Calculated properties

Formula & Symmetry & Case & Method & Result & measured \\
\hline
tetragonal barium titanate & - & under 7.5 GPa pressure & DFT-PBE & lattice constant a 3.966 Å; lattice constant c 4.027 Å; density 6.113 g/cm³; mean distance to the nearest neighbour 2.096 Å; shortest distance from Ba to its first shell of neighbours 2.785 Å; longest distance from Ba to its first shell of neighbours 2.868 Å & BaTiO3 (P4mm) at ambient pressure: density 6.02 g/cm³ (300 K); BaTiO3 (tetragonal, P4mm) at ambient pressure: a = 3.994, c = 4.022 Å (polycrystal, X-ray diffraction) \\
trigonal tellurium & P3$_{1}$21 & uniaxially strained by +1% along [11$\bar{2}$0] & PBE+D3(BJ) & lattice constant a 4.312 Å; lattice constant c 5.959 Å; density 6.584 g/cm³; mean distance to the nearest neighbour 2.914 Å; shortest distance from Te to its first shell of neighbours 2.914 Å; longest distance from Te to its first shell of neighbours 2.917 Å & unstrained Te (hexagonal chains, P3121): density 6.25 g/cm³ (298 K); unstrained Te (α (γSe type), P3121): a = 4.457, c = 5.926 Å (298 K) \\
Ga$_{3}$PAs$_{2}$ & P3m1 & - & DFT-PBEsol & lattice constant a 3.949 Å; lattice constant c 9.672 Å; density 4.957 g/cm³; mean distance to the nearest neighbour 2.400 Å & - \\
BiAgPCl & Pmn2$_{1}$ & - & PBE+D3(BJ) & lattice constant a 4.067 Å; lattice constant b 10.70 Å; lattice constant c 4.258 Å; density 6.871 g/cm³; mean distance to the nearest neighbour 2.553 Å; shortest distance from Bi to its first shell of neighbours 2.715 Å & - \\
Pr$_{2}$VCrO$_{6}$ (praseodymium vanadium chromium oxide) & P4/mmm & - & DFT-PBE & lattice constant a 3.868 Å; lattice constant c 7.785 Å; density 6.853 g/cm³; mean distance to the nearest neighbour 2.092 Å & - \\
Mg$_{2}$ZnO$_{3}$ (magnesium zinc oxide) & P$\bar{3}$m1 & ε$_{biax}$ = +1.2% in the (0001) plane & DFT-r2SCAN & lattice constant a 3.027 Å; lattice constant c 14.53 Å; density 4.666 g/cm³; mean distance to the nearest neighbour 2.119 Å; shortest distance from O to its first shell of neighbours 2.109 Å; longest distance from O to its first shell of neighbours 2.145 Å & - \\
HfSSe & P3m1 & - & PBE+D3(BJ) & lattice constant a 3.655 Å; lattice constant c 5.926 Å; density 7.013 g/cm³; mean distance to the nearest neighbour 2.579 Å & - \\
MnCoNi$_{2}$ intermetallic & Pmmm & uniaxially strained by -4.5% along [001] & DFT-PBE & lattice constant a 2.501 Å; lattice constant b 3.644 Å; lattice constant c 4.811 Å; density 8.759 g/cm³; mean distance to the nearest neighbour 2.385 Å; shortest distance from Co to its first shell of neighbours 2.406 Å & - \\